wurtzite-structure (B4) CoO(0001) with 5.7 bridging OH per nm², standing in for the native oxide of cobalt, reaction C2H5O* + H2O → EtOH + OH* at a full inhibitor layer of ethanol (bound by EtOH + OH* → C2H5O* + H2O; 5.7 per nm²), 1.40 nm² surface unit cell, gas-phase pressure of 10 Pa; transition-state theory on rev-vdW-DF2//r2SCAN+rVV10 (remark: r2SCAN+rVV10 missed its lab check on layers' densities and losses; includes a rearrangement of the surface; the reference surface relaxed to a lower form; this method nearly closes the oxide's gap); kB T² d ln k/dT for the reaction from the adsorbed state at 250 °C 0.59 eV; log10 k_fwd (k_fwd in s⁻¹, adsorbed reactant) at 250 °C 7.8